Simulation summary

At the r2SCAN+rVV10 level, tetragonal HfBi2O4Se (P4/nbm) shows a net spin moment of 0.00 μB/atom.
According to r2SCAN+U, ordered inverse spinel FeLi2Cl4 has a net spin moment of 0.00 μB/atom.
According to optB86b-vdW, rhombohedral InErNa2Te4 (R-3m) (remark: 4f moments left out) has a net spin moment of 0.00 μB/atom.
According to r2SCAN+rVV10, tetragonal PdCs3H3 (P4/mmm) has a net spin moment of 0.00 μB/atom.
At the r2SCAN+rVV10 level, Bi2F9 (R-3) shows a net spin moment of 0.00 μB/atom.
According to DFT (PBE), WB6 (P63/mmc) has a net spin moment of 0.00 μB/atom.
At the r2SCAN+U level, monoclinic VCoO3F (P21/m) shows a net spin moment of 0.00 μB/atom.
According to r2SCAN+rVV10, monoclinic Ta4AsTe5 (C2/m) has a net spin moment of 0.00 μB/atom.
At the r2SCAN+D4 level, cinnabar-type HgSe shows a net spin moment of 0.00 μB/atom.
According to rev-vdW-DF2, trigonal TiSCl (P-3m1) (remark: the magnetic order is undecided) has a net spin moment of 0.28 μB/atom.
According to r2SCAN+U, monoclinic FeNiF5 (C2) has a net spin moment of 0.00 μB/atom.
According to r2SCAN+D4, Si2H5Cl3 (P21) has a net spin moment of 0.00 μB/atom.
At the DFT (r2SCAN) level, rhombohedral V2S3O12 (R-3) shows a net spin moment of 0.24 μB/atom.
According to DFT (r2SCAN), orthorhombic ScEuO3 (Pnma) has a net spin moment of 1.20 μB/atom.
At the r2SCAN0 level, cubic HfCs2Cl6 (Fm-3m) shows a net spin moment of 0.00 μB/atom.
According to r2SCAN+U, orthorhombic MnCs2TeO6 (Imm2) has a net spin moment of 0.00 μB/atom.
According to r2SCAN+rVV10, tetragonal PbO4H4 (I41) has a net spin moment of 0.00 μB/atom.
According to DFT (r2SCAN), monoclinic HfAuKTe3 (P21/m) has a net spin moment of 0.00 μB/atom.
At the DFT (r2SCAN) level, SmRh2Ge2 (I4/mmm) (remark: 4f moments left out) shows a net spin moment of 0.00 μB/atom.
At the r2SCAN+rVV10 level, K2HgPb4 (I-42m) shows a net spin moment of 0.00 μB/atom.
At the DFT (r2SCAN) level, monoclinic CuSi4P3 (Cc) shows a net spin moment of 0.00 μB/atom.
According to DFT (r2SCAN), La9Co2N9 (I4/mmm) has a net spin moment of 0.00 μB/atom.
According to DFT (r2SCAN), tetragonal Ni2K7Cl4F7 (I4/mmm) has a net spin moment of 0.00 μB/atom.
At the r2SCAN+rVV10 level, cubic YbCaCs2Cl6 (Fm-3m) shows a net spin moment of 0.00 μB/atom.